First-principles data

Calculations on Cl diffusing interstitially in bulk 2H-WS₂ (P6₃/mmc, #194) (+1 charge state) with r²SCAN yield a 2D migration barrier in the (0 0 1) plane of 0.09 eV.
With r2SCAN+rVV10 with HSE06 band edges, we obtain for a vacant Zn site (Va_{Zn}) in Cd₄ZnSe₅ (R3m, #160) a ZPL energy for electron capture by the -1 charge state of 0.73 eV, a Franck–Condon relaxation energy on electron trapping by the -1 charge state of 0.44 eV, an average phonon energy for electron capture in charge state -1 of 16 meV, a S (Huang–Rhys, lower bound) for e⁻ capture at q = -1 of 27.6 and a classical energy barrier to non-radiative electron capture by the defect in charge state -1 of 0.05 eV.
With DD-RSH-CAM, we obtain for F on O's site in Ba3SrZn2W2O12 (R3m) (site 9b at 0.17 0.83 0.58) (remark: further charges may be stable) a (+/0) charge transition level above the VBM of 4.52 eV and a (+/0) charge transition level below the CBM of 1.04 eV.
Calculations on a neutral Bi vacancy in PdBi (P63/mmc) (Bi-rich) with r²SCAN yield a formation energy of the unrelaxed defect of 2.10 eV and a ΔM_net of 0.0 Bohr magnetons.
Calculations on a self-trapped hole (STH) in BaZrO₃ (R-3c, #167) with r²SCAN yield a polaron binding energy of 0.37 eV, a level energy relative to the VBM (E − E_VBM) of 1.35 eV, a lattice distortion energy of 0.98 eV and a barrier height for site-to-site hopping of 0.07 eV.
With r2SCAN+rVV10, we obtain for a (10-1)-oriented BaSr₅Te₆ surface (C2/m, #12) (BaSr₅Te₆-terminated, with BaSr₅Te₆ beneath) a direction-averaged surface stress (tensile positive) of 0.6 N/m.
Calculations on a (0001)-oriented CrGeTe₃ surface (R-3, #148) (terminated by 3 Te, with Ge beneath) with r2SCAN+rVV10 yield a theoretical Eg(surface) of 0.59 eV.
Calculations on W diffusing interstitially in rutile GeO₂ (+3 charge state, unpaired electrons: 1) with RPA+ on HSE06's orbitals (remark: this method missed its lab check) yield an E_mig for diffusion along [0 0 1] of 2.34 eV.
Calculations on an oxygen–gallium divacancy (Va_{O}–Va_{Ga}) in β-Ga₂O₃ with PBE0 (remark: v_Ga–v_O can rearrange into a lower defect) yield a (0/−) charge transition level above the VBM of 2.24 eV.
Calculations on a (010)-oriented ZrRhZn surface (Cmcm, #63) (terminated by a half-occupied layer of Zn, with Rh beneath) with r²SCAN yield a direction-averaged surface stress (tensile positive) of 1.6 N/m.
Calculations on Sm on Sc's site in BaSc2Si3O10 (P21/m) (in the growth that favours it most) with r2SCAN with HSE06 band edges yield an energy of defect formation with the Fermi level at the gap centre of 0.20 eV.
Calculations on a (001)-oriented Pt₂AuZn₄ surface (Cmmm, #65) (AuZn₂-terminated, with Pt₂Zn₂ beneath and, on the other side, Pt₂Zn₂-terminated, with AuZn₂ beneath) with r²SCAN yield an average surface energy of 1.09 J m⁻² and an isotropic part of the mean tensile surface stress of 2.5 N/m.
Calculations on a Se antisite on the Cd site (Se_{Cd}) in CdZn₃Se₄ (P-4m2, #115) with HSE (remark: further charges may be stable) yield a (2+/+) charge transition level above the VBM of 0.02 eV, a (2+/+) charge transition level below the CBM of 2.08 eV, a (+/0) charge transition level above the VBM of 0.44 eV, a (+/0) charge transition level below the CBM of 1.67 eV, a (0/2−) charge transition level above the VBM of 1.76 eV and a (0/2−) charge transition level below the CBM of 0.35 eV.
Calculations on a (0001)-oriented MnPtTeO₆ surface (P-31c, #163) (terminated by a half-occupied layer of Mn, with 3 O beneath, from the bulk band edges) with HSE yield an electron affinity (EA) of 3.8 eV.
With r2SCAN with HSE06 band edges, we obtain for interstitial H in BeGeAs2 (I-42d) (in the growth that favours it most) an energy of defect formation with the Fermi level at the gap centre of 2.12 eV.
Calculations on interstitial H in Ba2Mg(BO3)2 (R-3m) (in the growth that favours it most) with r2SCAN with HSE06 band edges yield an energy of formation for net charge +1 with the electron chemical potential at the VBM of -1.12 eV and an energy of formation for net charge -1 with the electron chemical potential at the VBM of 5.62 eV.